DFT results

[DFT (PBE)] HfO2 (P42/nmc), (001) biaxial strain, ε = +4.5% (remark: doubtful): harmonic average of the effective mass of holes over crystal directions = 1.313 m_e
[DFT (PBE)] CaHgSnSe3 (P-6): harmonic average of the effective mass of holes over crystal directions = 0.754 m_e
[DFT (PBEsol)] HfTiO4 (C2/m), +4.5% biaxial (001) strain at constant perpendicular cell length (remark: doubtful): harmonic average of the effective mass of holes over crystal directions = 3.695 m_e
[GLLB-SC] Si clathrate VIII, pressure: 0.5 GPa: harmonic average of the effective mass of holes over crystal directions = 0.438 m_e; vs lab value: Si (Fd-3m) at ambient pressure: hole mass 0.49 m_e (300 K)
[PW91] In2GeSiO7 (Cm) (remark: doubtful): harmonic average of the effective mass of holes over crystal directions = 2.463 m_e
[revPBE+D3(BJ)] InGaN2 (P3m1) (remark: doubtful: the gap is so narrow that the bands may be inverted): harmonic average of the effective mass of holes over crystal directions = 0.120 m_e
[DFT (LDA)] WMoS3Se (Cm), (100) biaxial strain, ε = +3% (remark: doubtful: the gap is so narrow that the bands may be inverted): harmonic average of the effective mass of holes over crystal directions = 0.614 m_e
[mBJ] Mg2CdZn3Se6 (P3m1): harmonic average of the effective mass of holes over crystal directions = 0.628 m_e
[DFT (r2SCAN)] Lu2YSc3O9 (P3m1), +3% biaxial (0001) strain at constant perpendicular cell length: harmonic average of the effective mass of holes over crystal directions = 1.032 m_e, E(ε) − E(0) = 26.48 meV per atom, average in-plane stress (tensile positive) = 11.44 GPa
[DFT (PBEsol)] InGaZnO4 (R3m), -2.4% axial strain in the [0001] direction (remark: doubtful: the differences between the cells may be largely numerical noise or rounding): harmonic average of the effective mass of holes over crystal directions = 1.043 m_e
[DFT (PBEsol)] GeSiO4 (I41md), +0.5% axial strain in the [110] direction: harmonic average of the effective mass of holes over crystal directions = 1.249 m_e, E(ε) − E(0) = 0.105 meV per atom, uniaxial stress σ (positive in tension) = 1.129 GPa
[DFT (PBE)] Al4Se3S, freestanding sheet (remark: doubtful): harmonic average of the effective mass of holes over crystal directions = 2.511 m_e